| crystal | symmetry | system | functional | remark | result |
|---|---|---|---|---|---|
| Nb<sub>4</sub>FeIr<sub>3</sub> intermetallic | I4/mmm | - | hybrid DFT (HSE06) | - | DOS within ~0.2 eV of E<sub>F</sub> 0.801 states/eV per atom |
| Cd<sub>2</sub>GeSiP<sub>4</sub> | I-4 | lattice fixed to that of Pb<sub>2</sub>GeSiP<sub>4</sub> | SCAN+rVV10 | - | DOS within ~0.2 eV of E<sub>F</sub> 0.076 states/eV per atom |
| NiAuPd3Ga | P-6m2 | - | DFT-LDA | - | DOS within ~0.2 eV of E<sub>F</sub> 0.608 states/eV per atom |
| zirconium titanium germanide Zr<sub>2</sub>TiGe | Cmcm | - | AM05 | - | DOS within ~0.2 eV of E<sub>F</sub> 0.858 states/eV per atom |
| Ta4Mo3 | I4/mmm | +2% uniaxial strain along [100], other dimensions held | DFT (PBEsol) | - | DOS within ~0.2 eV of E<sub>F</sub> 0.819 states/eV per atom; total energy per atom referenced to zero strain 6.705 meV atom⁻¹; longitudinal stress in uniaxial tension (+) or compression (−) 6.846 GPa |
| tin germanide Sn<sub>3</sub>Ge<sub>2</sub> | Cm | - | hybrid DFT (HSE06) | - | DOS within ~0.2 eV of E<sub>F</sub> 0.366 states/eV per atom |
| barium calcium tantalum oxide BaCaTa<sub>2</sub>O<sub>6</sub> | P4/mmm | - | optB86b-vdW | - | DOS within ~0.2 eV of E<sub>F</sub> 0.244 states/eV per atom |
| calcium gold antimonide CaAuSb | P6<sub>3</sub>mc | - | hybrid DFT (HSE06) | - | DOS within ~0.2 eV of E<sub>F</sub> 0.019 states/eV per atom |
| ZnP<sub>2</sub> (zinc diphosphide) | R3m | - | rSCAN | - | DOS within ~0.2 eV of E<sub>F</sub> 0.302 states/eV per atom; mean Fermi velocity ⟨v<sub>F</sub>⟩ 9.839 10⁵ m/s |
| Zn<sub>2</sub>Mg<sub>2</sub>CaSrGe<sub>4</sub> | C222 | +2% uniaxial deformation along [001], cell otherwise fixed | DFT (r2SCAN) | doubtful | DOS within ~0.2 eV of E<sub>F</sub> 0.235 states/eV per atom |
| Ta<sub>4</sub>W intermetallic | I4/m | - | r²SCAN+SOC | - | DOS within ~0.2 eV of E<sub>F</sub> 1.025 states/eV per atom |
| lutetium platinum carbide LuPtC<sub>2</sub> | P4/nmm | lattice fixed to that of LuNiC<sub>2</sub> | DFT (PBEsol) | - | DOS within ~0.2 eV of E<sub>F</sub> 0.198 states/eV per atom |
| MoRh<sub>2</sub>Pt intermetallic | Pmm2 | - | vdW-DF-C09 | - | DOS within ~0.2 eV of E<sub>F</sub> 1.054 states/eV per atom; mean Fermi velocity ⟨v<sub>F</sub>⟩ 3.505 10⁵ m/s |
| TaNb<sub>6</sub> intermetallic | I4/mmm | (001) in-plane biaxial strain of +2.4% | SG4 | - | DOS within ~0.2 eV of E<sub>F</sub> 1.565 states/eV per atom |
| Pb<sub>2</sub>Ge<sub>3</sub>C | Cm | - | DFT (PBEsol) | - | DOS within ~0.2 eV of E<sub>F</sub> 0.153 states/eV per atom |
| RhPt<sub>2</sub>Cu<sub>4</sub>Ni intermetallic | I4/mmm | - | HISS+SOC | - | DOS within ~0.2 eV of E<sub>F</sub> 0.564 states/eV per atom |
| Nb5V2 | R-3m | - | WC | - | DOS within ~0.2 eV of E<sub>F</sub> 1.534 states/eV per atom |
| ZrTaW intermetallic | Imma | - | rev-vdW-DF2 | - | DOS within ~0.2 eV of E<sub>F</sub> 1.133 states/eV per atom |
| Pb<sub>4</sub>Sb<sub>2</sub>S | I4/mmm | - | AM05 | - | DOS within ~0.2 eV of E<sub>F</sub> 0.277 states/eV per atom |
| V<sub>2</sub>Ti<sub>2</sub>CN<sub>3</sub> | Cmmm | +3.6% uniaxial deformation along [001], cell otherwise fixed | TM | - | DOS within ~0.2 eV of E<sub>F</sub> 0.495 states/eV per atom |
| magnesium zirconium nitride MgZr<sub>4</sub>N<sub>5</sub> | Immm | (001) in-plane biaxial strain of -1.5% | DFT (PBEsol) | - | DOS within ~0.2 eV of E<sub>F</sub> 0.238 states/eV per atom; total energy per atom referenced to zero strain 8.738 meV atom⁻¹; mean in-plane stress (negative in compression) -8.249 GPa |
| Sc<sub>3</sub>Cu<sub>2</sub>Cd intermetallic | P4/mmm | - | DFT (r2SCAN) | - | DOS within ~0.2 eV of E<sub>F</sub> 0.636 states/eV per atom; polycrystalline shear modulus in the Voigt-Reuss-Hill approximation 43.17 GPa; VRH Young's modulus 110.9 GPa; elastic stiffness constant C<sub>11</sub> 131.1 GPa; elastic stiffness constant C<sub>12</sub> 60.00 GPa; elastic stiffness constant C<sub>13</sub> 68.50 GPa |
| hafnium zinc gallium nitride Hf<sub>4</sub>ZnGaN<sub>2</sub> | P-6m2 | - | DFT-LDA | - | DOS within ~0.2 eV of E<sub>F</sub> 0.311 states/eV per atom |
| CeIrAl<sub>4</sub>Ga<sub>2</sub> intermetallic | P4/mmm | at 3 GPa | hybrid DFT (HSE06) | - | DOS within ~0.2 eV of E<sub>F</sub> 0.307 states/eV per atom |
| CsEuTe2 | P63/mmc | - | v2-sregTM | - | DOS within ~0.2 eV of E<sub>F</sub> 1.060 states/eV per atom; DOS spin polarization near E<sub>F</sub> 80.87 %; maximum local spin moment 6.280 μB |
| PtRhNiAl<sub>3</sub> intermetallic | P4mm | under uniaxial strain of +2.4% in the [110] direction | DFT-LDA | - | DOS within ~0.2 eV of E<sub>F</sub> 0.447 states/eV per atom |
| PuGe | Pnma | +1% biaxial strain in the (100) plane | HSE12 | - | DOS within ~0.2 eV of E<sub>F</sub> 0.275 states/eV per atom; DOS spin polarization near E<sub>F</sub> 6.65 %; maximum local spin moment 5.018 μB |
| CsCl-type TiNi | - | at 8 GPa | hybrid DFT (HSE06) | - | DOS within ~0.2 eV of E<sub>F</sub> 0.686 states/eV per atom; mean Fermi velocity ⟨v<sub>F</sub>⟩ 5.860 10⁵ m/s |
| TaTi<sub>2</sub>S<sub>2</sub>Se<sub>4</sub> | P3m1 | - | DFT-LDA | - | DOS within ~0.2 eV of E<sub>F</sub> 0.428 states/eV per atom |
| W<sub>4</sub>Ir<sub>3</sub>RhCo<sub>2</sub> intermetallic | C2 | lattice fixed to that of Ru<sub>4</sub>Ir<sub>3</sub>RhCo<sub>2</sub> | optB88-vdW+SOC | - | DOS within ~0.2 eV of E<sub>F</sub> 0.818 states/eV per atom |
| Nb<sub>3</sub>Pt<sub>2</sub> intermetallic | P6<sub>3</sub>/mmc | - | DFT (PBEsol) | - | DOS within ~0.2 eV of E<sub>F</sub> 0.919 states/eV per atom; elastic stiffness constant C<sub>11</sub> 188.2 GPa; elastic stiffness constant C<sub>12</sub> 188.4 GPa; elastic stiffness constant C<sub>13</sub> 170.9 GPa; elastic stiffness constant C<sub>33</sub> 300.4 GPa; elastic stiffness constant C<sub>44</sub> 80.39 GPa |
| B20 chromium monogermanide | P2<sub>1</sub>3 | under uniaxial strain of +1.5% in the [111] direction | rev-vdW-DF2 | - | DOS within ~0.2 eV of E<sub>F</sub> 1.003 states/eV per atom; DOS spin polarization near E<sub>F</sub> 27.94 %; maximum local spin moment 0.826 μB |